Simulation summary

r2SCAN+rVV10 run on ScNiP (Pnma), partner: Mg(0001), face: (0 0 1) finished: r2SCAN+rVV10 work of adhesion W_ad with Mg(0001) = 2.23 J/m^2, wetting ratio with the magnesium (0001) surface calculated using r2SCAN with the rVV10 van der Waals correction = 1.573
r2SCAN+rVV10 with HSE06 band edges run on orthorhombic Zn2SnO4(001) [spinel (100)]/cubic Si(100) interface finished: valence-band edge of the film above that of the substrate = -2.74 eV, conduction-band edge of the film above that of the substrate = -1.04 eV
r2SCAN+rVV10 run on Fm-3m TaC(100) on Fm-3m Al(100) finished: work of interfacial separation = 1.64 J/m^2, shortest interatomic distance across the interface = 2.28 angstrom, Φ(film) − Φ(substrate) = -0.692 eV
HSE06 + SOC run on junction between MgSe and Cd0.6875Mg0.3125S0.625Se0.375, pseudomorphic on InP(001) finished: conduction-band edge of the second layer above that of the first layer = -0.894 eV, valence-band edge of the first layer above that of the second layer = -0.323 eV, computed bandgap of the first layer = 3.52 eV, computed bandgap of the second layer = 2.31 eV
r²SCAN run on Tl on amorphous HfO2 (remark: a learned potential made the glass; this method failed a lab check: effective work function on HfO₂) finished: EWF = 3.82 eV
r2SCAN+rVV10 with HSE06 band edges run on rhombohedral KPrO2(10-14)/orthorhombic CaTiO3(001) interface (remark: 4f levels left out) finished: valence-band edge of the film above that of the substrate = 0.271 eV, conduction-band edge of the film above that of the substrate = 1.37 eV
r²SCAN run on L12 Cu3Al (Pm-3m), (221) surface finished: vacuum work function = 4.6 eV
r2SCAN+rVV10 with HSE06 band edges run on BN/Sb2Te3 bilayer (remark: this method failed a lab check: barrier for holes) finished: valence-band edge of the bottom layer above that of the top layer = 1.52 eV
r2SCAN+rVV10 run on P-6m2 WN(0001) on Pmn21 Cu3PSe4(010) finished: shortest interatomic distance across the interface = 2.47 angstrom, interface dipole potential = 0.676 eV
r2SCAN+rVV10 run on tetragonal AgGaSe2(110)/orthorhombic GeS(100) interface finished: work of interfacial separation = 0.291 J/m^2, shortest interatomic distance across the interface = 2.68 angstrom, interface dipole potential = 0.377 eV
r2SCAN+rVV10 with HSE06 band edges run on tetragonal NiF2(100)/hexagonal MoTe2(0001) interface finished: valence-band edge of the film above that of the substrate = -3.74 eV, conduction-band edge of the film above that of the substrate = 1.04 eV
r2SCAN+rVV10 run on orthorhombic Pb3O4(110)/cubic Si(111) interface finished: shortest interatomic distance across the interface = 1.62 angstrom
r2SCAN+rVV10 run on orthorhombic Nb5B6(010)/rhombohedral Bi2Te3(0001) interface finished: shortest interatomic distance across the interface = 2.76 angstrom
r²SCAN run on YCoSi2 (Cmcm), (001) surface, no spin finished: vacuum work function = 4.1 eV
r2SCAN+rVV10 run on hexagonal Ta2AlC(0001)/tetragonal AgAlSe2(103) interface (remark: this method failed a lab check: work of separation) finished: work of interfacial separation = 2.65 J/m^2
r2SCAN+rVV10 run on hexagonal Hf(10-11)/tetragonal CrO2(110) interface finished: work of interfacial separation = 6.70 J/m^2, shortest interatomic distance across the interface = 2.08 angstrom, Φ(film) − Φ(substrate) = -1.99 eV